Simulation summary

- CaMg14Zr (P-6m2), Zr_Mg^0 defect (next to 10 Mg and 2 Zr), 32-atom cell: r2SCAN density of states within about 0.4 eV of the Fermi level 0.579 states/eV per atom
- HfNiRu5Zn (Amm2): MACE-MPA-0 (machine-learned potential) bulk modulus 192 GPa
- Sc3Ir3Ge2Si (P31m): r2SCAN lattice constant a 6.638 Å, lattice constant c 3.791 Å
- In4Al2P5As (Cm), V_In^0 defect (site 2 of 4), 48-atom cell: WC (remark: doubtful: the moment doesn't fit the electron count, so bands are partly filled on this k-mesh) net spin moment of the cell 2.833 μB, largest spin moment on one atom 0.550 μB
- Pd5Au2Sb (I4/mmm), (100) surface, 8.2 Å film: r2SCAN mean distance to the nearest neighbour 2.724 Å, distance between the film's outermost nuclei 6.172 Å, shortest distance between two atoms 2.665 Å
- FeCoPd2 (I4/mmm): PBEsol lowest optical phonon at the zone centre (negative if imaginary) 124.0 cm⁻¹
- 1T-platinum disulfide (P-3m1): TASK mean electron mass 0.34 electron masses
- Ca3Co4Si4 (I-42m), Sb_Si defect, 1 in 12: r2SCAN+SOC density of states within about 0.4 eV of the Fermi level 0.517 states/eV per atom
- Ta2MoFe (Fm-3m): PET-OMat-S (machine-learned potential) lowest optical phonon at the zone centre (negative if imaginary) 156.1 cm⁻¹
- MnCo4Ru (Amm2): PBEsol (remark: doubtful) density 10.25 g/cm³, mean distance to the nearest neighbour 2.419 Å, lattice constant a 3.943 Å, lattice constant b 2.491 Å, lattice constant c 12.92 Å, mean distance from Ru to its 12 nearest neighbours 2.486 Å
- ordered Hf2Mo0.25W0.75Pb (I4/mmm): PBEsol density of states within about 0.4 eV of the Fermi level 0.512 states/eV per atom, energy of mixing from Hf2MoPb and Hf2WPb in the P4/mmm structure -0.109 meV/atom
- ordered Mg0.5Cd0.25Zn0.25Te (R3m), (11-20) surface, 11.2 Å film: HISS theoretical smallest direct gap 3.034 eV
- K2NiCl4 (I4/mmm), (100) surface, 11.8 Å film: r2SCAN+rVV10 (remark: doubtful: it includes the strain energy of another functional's geometry) surface energy 0.31 J/m²
- Al11SiAs4Sb8 (Cm): HSE06 theoretical widest gap near the Fermi level 0.455 eV, theoretical gap between filled and empty levels 0.000 eV
- Ag2MnF5 (C2/c): r2SCAN largest spin moment on one atom 3.429 μB
- AlB2N2P (P3m1), C substituting for P (3-fold site), 12.5% C: rVV10 (remark: doubtful: the k-mesh, or the interpolation on it, may be too coarse) density of states within about 0.4 eV of the Fermi level 0.088 states/eV per atom